Computed values

Mo4S5Te3 (Cm), biaxial ε_∥ = -0.5%, (100) plane by GLLB-SC → directionally averaged hole effective mass (harmonic mean) 2.262 m_0
CaO2Sn (P4mm) by r2SCAN+rVV10 (remark: without LO-TO splitting) → top zone-centre optical mode 492 cm-1
magnesium ferrite (MgFe2O4) (I41/amd), ε_biax = +2.4% in the (100) plane, all other strains zero by PBEsol → average nearest-neighbor distance 2.010 angstrom, minimum first-shell coordination distance d_min of Fe 2.006 angstrom, d_max from Fe to its first coordination shell 2.097 angstrom
CRu3 (Cmcm), at p = 6 GPa by PBE → volume 11.6 Å³ per atom
C2N2Nb3Ta (I4/mmm), biaxial ε_∥ = -1.5%, (001) plane by PET-OMat-S (machine-learned potential) → strain energy per atom 11.67 meV per atom, mean in-plane stress σ_∥ (positive = tensile) -11.58 GPa
Pb2S6ScTa (Fm-3m) by PET-MAD-S 1.6 (machine-learned potential) → volume 23.2 Å³ per atom
SiGe7 (P-43m) by PBEsol → wavenumber of the lowest-lying optical phonon at the Brillouin zone centre (negative if imaginary) 70.20 cm-1
Ge2NiRu (P4/mmm) by AM05 → DOS near E_F (about ±0.2 eV) 0.501 states/eV per atom, Fermi-surface average of v_F 4.270 10⁵ m/s
Se4SnZr, 2D slab by PBEsol → vacuum work function 5.83 eV
barium hydride (BaH2) (Fm-3m) by r2SCAN → energy relative to the P63/mmc phase 20.55 meV per atom
AuBiCl4 (Cmmm) by r2SCAN+D3(BJ) → volume 28.6 Å³ per atom
AlCoCu (F-43m) by EAM (force field) → polycrystalline longitudinal elastic wave velocity v_l 4.704 km/s, transverse sound velocity v_t of the polycrystalline aggregate 0.914 km/s, θ_D from the mean sound velocity 125.2 K